DFT results

CsEuBi (P4/nmm, no. 129) by r2SCAN+rVV10 shifted to the HSE06 gap → refractive index at long wavelengths 2.56, electronic permittivity 6.56, refractive index at 589 nm 2.62, birefringence at long wavelengths 0.089, birefringence at 589 nm 0.069, onset of direct absorption at 1 per μm 1.50 eV
FrMgFeF6 (Imma, no. 74) by HSE06 → computed band gap 5.17 eV